reaction chd* → cyclo[CH2CHCHCHCHCH]* + H* on Mo(110) precovered with 2.3 acac per nm², 1.75 nm² cell, acac: acetylacetonate, chd: 1,3-cyclohexadiene | optB88-vdW//rev-vdW-DF2 (remark: the same calculation in rev-vdW-DF2 missed its lab check on clean surfaces' barriers; the layer has a lower arrangement that the search missed) | barrier height from the adsorbed reactant to the transition state 0.28 eV
reaction Rh(C2H4)2(acac)* → Rh(C2H4)2* + acac* on Rh(111) precovered with 5.7 NH per nm², 1.57 nm² cell, acac: acetylacetonate | optB88-vdW//rev-vdW-DF2 (remark: the same calculation in rev-vdW-DF2 missed its lab check on clean surfaces' barriers; the barrier may be far too high, as the path may not begin at the reactant's lowest pose) | barrier height from the adsorbed reactant to the transition state 1.17 eV
reaction Ir(C2H4)2(acac)* → Ir(C2H4)(acac)* + C2H4* on Ir(100), acac: acetylacetonate | r2SCAN+rVV10//rev-vdW-DF2 (remark: the same calculation in rev-vdW-DF2 missed its lab check; it probably has a faster way to split) | barrier height from the adsorbed reactant to the transition state 0.19 eV | saddle-point energy with respect to the gaseous reactant -4.09 eV
reaction Ru(Me-amd)2(CO)2* → Ru(Me-amd)2(CO)* + CO* on Ru(0001) precovered with 3.8 NH per nm², 1.59 nm² cell, Me-amd: N,N'-dimethylacetamidinate | rev-vdW-DF2 (remark: this method missed its lab check on clean surfaces' barriers) | barrier height from the adsorbed reactant to the transition state 0.34 eV | saddle-point energy with respect to the gaseous reactant -3.37 eV
dissociation of adsorbed Ni(CO) into adsorbed Ni and adsorbed CO on Al/Ni-terminated NiAl(110) precovered with 4.3 Al(CH3)/nm², supercell area of 0.94 nm² | r2SCAN+rVV10//rev-vdW-DF2 (remark: the same calculation in rev-vdW-DF2 missed its lab check on clean surfaces' barriers; the barrier may be too high, as the path starts above the reactants' lowest state) | barrier height from the adsorbed reactant to the transition state 2.01 eV | reverse barrier height, E_b,rev, from products at infinite separation on the surface 1.29 eV | transition-state destabilization relative to the clean surface, both energies referenced to the gas (positive = less stable) -0.57 eV